compound & symmetry & case & theory & result \\
\hline
hexagonal Au$_{3}$Ta$_{6}$VO$_{19}$ & P6$_{3}$/m, hexagonal & - & r2SCAN+rVV10 & ΔH$_{f}$ -2.51 eV/atom \\
SrSn3Se4 & R-3m & (01-18) surface & r2SCAN+rVV10 & specific surface energy 0.24 J m-2 \\
orthorhombic MgSn$_{2}$O$_{3}$ & Pnma, orthorhombic & - & phonons at Γ and the response to a field (r2SCAN) & static dielectric constant used in AMSET 16.2; effective polar-mode energy E$_{po}$ 48 meV \\
tetragonal Sr$_{2}$CuGa$_{7}$ & P$\bar{4}$m2, tetragonal & - & DFT-r2SCAN & crystal density 5.97 g/cm3; ΔE vs. competing phases 9 meV/atom; crystal binding energy relative to isolated atoms 3.18 eV/atom; total DOS at the Fermi energy 0.27 per eV per atom \\